TiSi3C4 (space group Amm2), uniaxial strain ∥ [010]: +2.25%, transverse dimensions constant by hybrid DFT (HSE06) -> theoretical bandgap 2.32 eV
GaB4P4Sb (space group I-4) by hybrid DFT (HSE06) -> theoretical bandgap 1.69 eV
MgMnO2 (space group P4/mmm) by DFT (PBEsol) (remark: not the ground state) -> theoretical bandgap 0.00 eV
TaNiSi (space group P-62m), same cell size and shape as ZrNiSi by hybrid DFT (HSE06) -> theoretical bandgap 0.00 eV
Ti2VSi2 (space group P4/mbm), -0.5% strain applied along the [110] axis by BEEF-vdW -> theoretical bandgap 0.00 eV
Si2Te (space group Cmcm), at 4 gigapascals by hybrid DFT (HSE06) -> theoretical bandgap 0.00 eV
In2AlP2As (space group P3m1), -0.5% biaxial strain in the (0001) plane by LDA+SOC -> theoretical bandgap 0.77 eV
BaAg2SiSe4 (space group I-42m) by DFT (r2SCAN) -> theoretical bandgap 0.74 eV; vs measured: band gap = 1.83 eV (tetragonal)
Si2CGe (space group Pmn21), +2.4% uniaxial strain along [010] by hybrid DFT (HSE06) -> theoretical bandgap 0.00 eV
HfZrSe2Te2 (space group C2/m), -2.4% biaxial strain in the (100) plane, other dimensions held by rVV10 -> theoretical bandgap 0.00 eV
Ag2ZnSiSe2S2 (space group C2) by r2SCANh -> theoretical bandgap 2.37 eV
CaMn2Sb2 (space group P2_1/m) by hybrid DFT (HSE06) -> theoretical bandgap 0.00 eV